DFT results

* C dangling bond (backed by three Si) with added H near the interface of nitrided SiO2 on 4H-SiC(11-20), distance 0.8 Å from interface 1 into 4H-SiC: r2SCAN (remark: one site in one model; a lower structure may be missing; the same calculation in HSE06 missed its lab check) binding energy (positive if bound) relative to interstitial H 6.8 Å into the 4H-SiC (Fermi level at the VBM of 4H-SiC) 3.17 eV, binding energy (positive if bound) relative to interstitial H 6.8 Å into the 4H-SiC (Fermi level at mid-gap of 4H-SiC) 4.39 eV, binding energy (positive if bound) relative to interstitial H 6.8 Å into the 4H-SiC (Fermi level at the CBM of 4H-SiC) 1.96 eV